First-principles data

According to WC, B1 manganese(II) oxide (remark: not the ground state) has an electronic DOS in a window of about ±0.2 eV centered on the Fermi energy of 0.527 states/eV per atom, a mean magnitude of the group velocity on the Fermi surface of 4.378 10⁵ m/s, a degree of spin polarisation around E_F of 30.08 % and a highest spin moment of any atom of 4.032 Bohr magnetons. In experiments on it, the ordered moment is 4.58 μB (for Mn).
According to DFT-LDA, a (110) surface slab of Ni1 W1 (film thickness ~9 Å) has an electronic DOS in a window of about ±0.2 eV centered on the Fermi energy of 0.916 states/eV per atom.